First-principles data

compound	symmetry	case	method	remark	result
molybdenum phosphide	P-6m2	vacancy-mediated Zn diffusion, substitutional on the Mo site, paired with V_Mo	r2SCAN meta-GGA	a structure wasn't relaxed in its final electronic state	q_Bader(Zn) at the transition state 0.70 e; transition-state zinc magnetic moment 0 μ_B; relaxation volume at the saddle point 8.0 Å^3; shortest Zn-P interatomic distance at the saddle point 2.45 Å; shortest Zn-Mo interatomic distance at the saddle point 2.99 Å
sphalerite (zinc sulfide)	-	P_S, in the q = +3 charge state	r2SCAN meta-GGA	-	Bader charge of one Zn atom 2.3 Å from the defect center 0.86 e; Bader charge of one Zn atom 2.4 Å from the defect center 0.88 e; Bader charge of one S atom 2.6 Å from the defect center -0.79 e; Bader charge of one S atom 2.8 Å from the defect center -0.79 e; Bader charge of one Zn atom 3.0 Å from the defect center 0.91 e; Bader charge of one Zn atom 3.6 Å from the defect center 0.91 e